Simulation summary

Within r²SCAN, a freestanding nanowire (growth direction [100], diameter 1.29 nm) of Al3Ti (#139) (tI8 D0₂₂ lattice, 32 atoms per period along the axis, as Al24Ti8) (remark: not checked against measurements; magnetic here, unlike the bulk, perhaps spuriously) is found to have an excess energy over the bulk crystal (0 K) of 0.629 eV/atom and an excess energy per nominal surface area (0 K) of 2.08 J/m².
La-substituted Pbca ZrO2 (antipolar orthorhombic), La/(all cations) = 6.25%, compensating O vacancy site fraction = 1.56% (polar-phase (111) in-plane lattice, ε∥ = -1%, this phase in its lowest-energy epitaxial orientation, single quasirandom Zr30La2O63 supercell) was studied in HSE06 on r2SCAN+rVV10 geometries (remark: not checked against measurements), where its highest filled level relative to the polar Pca21 film's (aligned at the anions) equals -0.04 eV and its lowest empty level relative to the polar Pca21 film's (aligned at the anions) equals 0.01 eV.
Ta(NtBu)(NEt2)3 adsorbed on bare rutile SnO2(110) (coverage 0.58 × 10¹⁴ cm⁻², molecular state) was studied in r2SCAN+rVV10 (remark: not checked against measurements; the gap nearly closes, so it's sensitive to the cell and method; depends on the slab's thickness), where its adsorption energy (negative if bound) equals -3.10 eV.
substitutional F on the O site in amorphous In-Zn-O (In:Zn = 1:1) (on a host O site, original nearest neighbours Zn (1.87 Å), Zn (1.95 Å) and In (2.03 Å)) was studied in r²SCAN (remark: a learned potential made the glass; not checked against measurements; one site in one model), where its Fermi level, counted upwards from the conduction band minimum, at which the ion takes two electrons and parts into a neutral O vacancy and a distant ion (charge +1) equals 0.45 eV.